Within G₀W₀@r2SCAN + r2SCAN relaxation energies, Si_{O} in cubic Sc2O3 [Ia-3] (remark: an unsure finite-size correction; the host's gap may be too narrow; the carriers probably lie mostly on the host's atoms; not converged with the cell's size; not checked against measurements) is found to have a transition level (+4/+3) above E_v of 3.98 eV.